Simulation summary

| Crystal | Space group | Case | Functional | Remark | Result |
|---|---|---|---|---|---|
| B11 TiAu | No. 129 | (001) plane strained biaxially by +2% | PET-OMat-S (machine-learned potential) | - | ΔE vs. the undeformed cell 7.534 meV atom⁻¹; average in-plane stress (tensile positive) 3.522 GPa |
| ordered Mg₀.₅Zn₀.₅SnSb₂ | No. 82 | - | AM05 | doubtful: the gap is so narrow that the bands may be crossed or inverted | calculated energy gap 0.03 eV |
| S | No. 154 | uniaxial strain ∥ [0001]: +0.5% | r2SCAN+D3(BJ) | - | calculated min. direct gap 2.357 eV |
| Cu₂CaGeTe₄ | No. 40 | - | DFT (r2SCAN) | - | electronic density of states near the Fermi level (within about 0.4 eV) 0.477 states/eV per atom |